Simulation summary

r2SCAN+D3(BJ) predicts that PtSeTe (space group C2/m) has a lowest optical phonon at the zone centre (negative if imaginary) of 76.34 cm⁻¹.